First-principles data

Pd9AuGa2 (space group P4/mmm) / r²SCAN (remark: metallic, and in good metals electrons carry most of the heat) / bulk over shear modulus: 4.46 / longitudinal sound speed: 4.38 km/s / transverse sound speed: 1.82 km/s / mean sound speed: 2.06 km/s / Debye temperature: 249 K / minimum lattice thermal conductivity: 0.74 W/(m K)
quadruple perovskite Cu₃CdFe₄O₁₂ / HSE / sizes of the largest moments within atomic spheres (Fe): 3.94 μB / sizes of the largest moments within atomic spheres (O): 0.12 μB